First-principles data

Calculations on cubic TiNbCo4 (space group F-43m) with SCAN yield an electronic density of states near the Fermi level (within about 0.4 eV) of 1.289 states/eV per atom.